compound & system & theory & remark & result \\
\hline
B1 MgO & Sn_Mg defect, total magnetic moment 0 μB for q = +2 and 1 μB for q = +1 & r2SCAN & one charge is never the lowest (negative U); such barriers missed their lab check, and real ones can be far lower & height of the crossing point above the initial-state minimum in the configuration coordinate diagram, hole capture at q = +1 0.89 eV \\
zircon (ZrSiO4) & N_O defect, total magnetic moment 0 μB for q = +1 and 1 μB for q = 0 & r2SCAN & one charge is never the lowest (negative U); the same atoms are lower as another defect; the spin is unsure; a lower electronic state was found; the carrier changes its orbital on the way; one vibration describes it poorly; from an extrapolated curve; such barriers missed their lab check, and real ones can be far lower & classical barrier to electron trapping by the defect in charge state +1, from configuration-coordinate curves 0.01 eV \\